Simulation summary

At the r²SCAN+D3(BJ) level, Na2CdSiSe4 in I-42m shows a formation energy from the elements of -0.94 eV per atom.